DFT results

| Compound | Symmetry | Functional | Remark | Result |
|---|---|---|---|---|
| Sn2Ti5 | C2/m | r²SCAN | - | largest atomic magnetic moment 0.88 μ_B; magnetic polarization J 0.00 T; abs(P(EF)) 0.00 %; magnetic energy difference ΔE = E_other − EFM (lowest-energy other order) -7 meV per magnetic atom |
| BaPr2CuO5 | P4/mbm | r2SCAN+rVV10 | 4f moments left out; the magnetic order is undecided | largest atomic magnetic moment 0.61 μ_B; magnetic polarization J 0.09 T; magnetic energy difference ΔE = E_other − EFM (lowest-energy other order) 0.0 meV per magnetic atom |
| Sc5MgAl3 | P63/mcm | r²SCAN | the magnetic order is undecided | largest atomic magnetic moment 0.21 μ_B; magnetic polarization J 0.08 T; abs(P(EF)) 49 %; magnetic energy difference ΔE = E_other − EFM (lowest-energy other order) 1 meV per magnetic atom |
| IrFe2Si | F-43m | r²SCAN | - | largest atomic magnetic moment 3.02 μ_B; magnetic polarization J 1.23 T; abs(P(EF)) 2 %; magnetic energy difference ΔE = E_other − EFM (lowest-energy other order) 173 meV per magnetic atom |
| CuGdS2 | P21/c | r²SCAN | the magnetic order is undecided | largest atomic magnetic moment 6.97 μ_B; magnetic polarization J 0.00 T; magnetic energy difference ΔE = E_other − EFM (lowest-energy other order) -1 meV per magnetic atom |
| Ir2CuO6 | P321 | r²SCAN | - | largest atomic magnetic moment 0.81 μ_B; magnetic polarization J 0.30 T; abs(P(EF)) 31 %; magnetic energy difference ΔE = E_other − EFM (lowest-energy other order) -22 meV per magnetic atom |
| CoTb3O6 | Cmc21 | r²SCAN | 4f moments left out | largest atomic magnetic moment 2.70 μ_B; magnetic polarization J 0.35 T; magnetic energy difference ΔE = E_other − EFM (lowest-energy other order) 1 meV per magnetic atom |
| Gd8Lu7CrO24 | P-1 | r²SCAN | the magnetic order is undecided | largest atomic magnetic moment 6.85 μ_B; magnetic polarization J 0.24 T; magnetic energy difference ΔE = E_other − EFM (lowest-energy other order) -3 meV per magnetic atom |
| CeThN2 | R-3m | r2SCAN+rVV10 | - | largest atomic magnetic moment 0.63 μ_B; magnetic polarization J 0.00 T; abs(P(EF)) 0.00 % |
| IrCd7Hg8Te8Se8 | P1 | r2SCAN+rVV10 | - | largest atomic magnetic moment 0.49 μ_B; magnetic polarization J 0.01 T |
| Ni2Se | Cmcm | r2SCAN+rVV10 | the magnetic order is undecided | largest atomic magnetic moment 0.55 μ_B; magnetic polarization J 0.00 T; abs(P(EF)) 0.00 %; magnetic energy difference ΔE = E_other − EFM (lowest-energy other order) -1 meV per magnetic atom |
| ScTiO | P4/nmm | r²SCAN | - | largest atomic magnetic moment 0.60 μ_B; magnetic polarization J 0.00 T; abs(P(EF)) 0.00 %; magnetic energy difference ΔE = E_other − EFM (lowest-energy other order) -34 meV per magnetic atom |
| Fe53As | R32 | r²SCAN | - | largest atomic magnetic moment 3.12 μ_B; magnetic polarization J 2.56 T; abs(P(EF)) 43 %; magnetic energy difference ΔE = E_other − EFM (lowest-energy other order) 42 meV per magnetic atom |
| Cu8In7CrSe8S8 | C2 | HSEsol | - | largest atomic magnetic moment 2.93 μ_B; magnetic polarization J 0.05 T |
| Cu15FeLa16Sb32 | I-42m | r2SCAN+rVV10 | - | largest atomic magnetic moment 2.98 μ_B; magnetic polarization J 0.00 T; abs(P(EF)) 0.00 %; magnetic energy difference ΔE = E_other − EFM (lowest-energy other order) -5 meV per magnetic atom |
| CrNi7O16 | P-3m1 | r2SCAN+U+rVV10 | the magnetic order is undecided | largest atomic magnetic moment 1.68 μ_B; magnetic polarization J 0.10 T; magnetic energy difference ΔE = E_other − EFM (lowest-energy other order) 0.0 meV per magnetic atom |